{"compound": "Zr3SeS", "space_group": "Cmcm", "method": "PBEsol", "bulk modulus [GPa]": 89}
{"compound": "AlIn₂Si₃C₃N₃", "space_group": "P31m", "method": "r2SCAN", "bulk modulus [GPa]": 190}
{"compound": "MnFe₇", "space_group": "Cmmm", "method": "MEAM (force field)", "bulk modulus [GPa]": 169}
{"compound": "Ti₂In", "space_group": "P6₃/mmc", "method": "PBEsol", "bulk modulus [GPa]": 116}
{"compound": "CuFeCoGe₂", "space_group": "Pmma", "method": "PBEsol", "bulk modulus [GPa]": 191}
{"compound": "TiMo₇N₈", "space_group": "P-6m2", "method": "PBEsol", "bulk modulus [GPa]": 368}
{"compound": "Ba₂AuSb", "space_group": "Fm-3m", "method": "PBE0-1/3", "bulk modulus [GPa]": 33}
{"compound": "CoPt₂Cu₂", "space_group": "R-3m", "method": "r2SCAN", "bulk modulus [GPa]": 205}
{"compound": "Co₁₂Ni₃Pd", "space_group": "P-6m2", "method": "EAM (force field)", "bulk modulus [GPa]": 183}
{"compound": "Rh₃NiZn₄", "space_group": "P4/mmm", "method": "HSE06", "bulk modulus [GPa]": 175}
{"compound": "Zr₂TiCo₂Si₃", "space_group": "Cmc2₁", "method": "MACE-MPA-0 (machine-learned potential)", "bulk modulus [GPa]": 165}
{"compound": "TaW₂Mo₂Si₁₀", "space_group": "I4/mmm", "method": "PBEsol", "bulk modulus [GPa]": 219}
{"compound": "SrCaMgP₂", "space_group": "Cmc2₁", "method": "PBEsol", "bulk modulus [GPa]": 48}
{"compound": "SrCa₂Al", "space_group": "P4mm", "method": "SevenNet-0 (machine-learned potential)", "bulk modulus [GPa]": 20}
{"compound": "GeHfO₃", "space_group": "R3m", "method": "PBEsol", "bulk modulus [GPa]": 125}
{"compound": "Pd₈Si₂P", "space_group": "C2/m", "method": "PET-OMat-S (machine-learned potential)", "bulk modulus [GPa]": 161}
{"compound": "CrCoNiPt", "space_group": "Pmmm", "method": "PBEsol", "remark": "doubtful", "bulk modulus [GPa]": 227}
{"compound": "ordered InAs₀.₅Sb₀.₅", "space_group": "I-42d", "method": "PBEsol", "bulk modulus [GPa]": 49}
{"compound": "Pt3Pd", "space_group": "P63/mmc", "method": "PBEsol", "bulk modulus [GPa]": 264}
{"compound": "YSc3Si6Ge6", "space_group": "Cm", "method": "r2SCAN", "bulk modulus [GPa]": 90}
{"compound": "ScGeTaO₆", "space_group": "P4₂nm", "method": "SevenNet-0 (machine-learned potential)", "bulk modulus [GPa]": 194}
{"compound": "V₄MnMo₃", "space_group": "Im-3m", "method": "PET-OMat-S (machine-learned potential)", "bulk modulus [GPa]": 217}
{"compound": "Mn₆Fe₃Co₂Ge", "space_group": "Cmmm", "method": "PET-OMat-S (machine-learned potential)", "bulk modulus [GPa]": 130}
{"compound": "V₃Al₂C", "space_group": "P4₁32", "method": "PBEsol", "bulk modulus [GPa]": 199}
{"compound": "GdBiO₄", "space_group": "P2₁/c", "method": "SevenNet-l3i5 (machine-learned potential)", "bulk modulus [GPa]": 106}
{"compound": "SrAg₂GeS₄", "space_group": "I222", "method": "PBEsol", "bulk modulus [GPa]": 51}
{"compound": "Mg₆GeO₈", "space_group": "Fm-3m", "method": "PBEsol", "bulk modulus [GPa]": 145}
{"compound": "BaTeSe₂", "space_group": "C2/c", "method": "r2SCAN", "bulk modulus [GPa]": 16}
{"compound": "Hf4Ir3RhAs4", "space_group": "P-43m", "method": "PET-OMat-S+D3(BJ) (machine-learned potential)", "bulk modulus [GPa]": 156}
{"compound": "FeMn₂Pd₂Ni₃", "space_group": "P2/m", "method": "MACE-MPA-0 (machine-learned potential)", "remark": "not the ground state", "bulk modulus [GPa]": 154}
{"compound": "hafnium germanate", "space_group": "P4/nbm", "method": "SevenNet-0 (machine-learned potential)", "bulk modulus [GPa]": 237, "experiment": "HfGeO4 (I41/a): bulk modulus = 242 GPa"}
{"compound": "KNaCa2Br6", "space_group": "R3", "method": "r2SCAN", "bulk modulus [GPa]": 23}